DFT results

| compound | symmetry | expt. | method | result |
|---|---|---|---|---|
| triclinic C46H26Cl6 | P-1, #2 | - | HSE06 | computed E_g^dir 0.43 eV; bandgap calculated with spin–orbit coupling (SOC) 0.43 eV; computed lowest direct bandgap including spin-orbit interaction 0.43 eV |
| defect chalcopyrite CdIn2Se4 | I-4 | smallest direct gap = 1.49 eV (β, absorption edge), band gap = 1.3 eV (β, indirect, absorption edge) | HSE06 | computed E_g^dir 1.85 eV; bandgap calculated with spin–orbit coupling (SOC) 1.71 eV; computed lowest direct bandgap including spin-orbit interaction 1.71 eV |
| triclinic potassium europium double molybdate | P-1, #2 | - | HSE06 | computed E_g^dir 2.96 eV |
| orthorhombic Mg2MnO3 | Immm, #71 | - | HSE06 | computed E_g^dir 4.10 eV |
| orthorhombic Ag2HgSiSe2S2 | Fmm2, #42 | - | HSE06 | computed E_g^dir 1.29 eV; bandgap calculated with spin–orbit coupling (SOC) 1.06 eV; computed lowest direct bandgap including spin-orbit interaction 1.27 eV |
| triclinic KHgF6 | P-1, #2 | - | HSE06 | computed E_g^dir 2.17 eV; bandgap calculated with spin–orbit coupling (SOC) 2.13 eV |
| trigonal KLiAl2I8 | P-3, #147 | - | r2SCAN+rVV10 | computed E_g^dir 4.05 eV; bandgap calculated with spin–orbit coupling (SOC) 3.84 eV |
| monoclinic K2Cu2UTe4 | C2/m, #12 | - | HSE06 | computed E_g^dir 1.20 eV |